Computed values

When a free-standing (-101) film of 8 cation layers cut from monoclinic (P21/c) Hf0.5Zr0.5O2 (Hf and Zr in alternate planes, bare) is calculated with HSE06 on r²SCAN+rVV10 geometries (remark: not checked against measurements), the surface energy (mean of both faces) is 1.41 J/m2, the energy relative to the bulk monoclinic (P21/c) phase is 385.6 meV per cation and the magnitude of the difference between its faces' vacuum levels is 0.00 eV.
We ran r²SCAN+rVV10 on a free-standing (100) film of 6 cation layers cut from antipolar orthorhombic (Pbca) ZrO2 (indexed on a 10.1 × 5.3 × 5.1 Å cell, with 2 HF taken up on each face per 27 Å² cell) (remark: not checked against measurements) and found that its surface energy (mean of both faces, relative to the crystal and free HF at 0 K) is -0.82 J/m2, its energy relative to the bulk monoclinic (P21/c) phase and free HF at 0 K is -207.7 meV per cation, its energy of the crystal that it was cut from relative to the bulk monoclinic (P21/c) phase is 21.0 meV per cation and its energy change from the bare film (per HF taken up, negative if favorable) is -2.455 eV.
We ran r²SCAN+rVV10 on a Pbcn HfO2 (101) slab in vacuum (7 cation layers) (indexed on a 4.9 × 5.7 × 5.2 Å cell, bare) (remark: not checked against measurements) and found that its surface energy (mean of both faces) is 1.97 J/m2, its energy relative to the bulk monoclinic (P21/c) phase is 835.2 meV per cation, its energy of the crystal that it was cut from relative to the bulk monoclinic (P21/c) phase is 120.4 meV per cation and its magnitude of the difference between its faces' vacuum levels is 0.31 eV.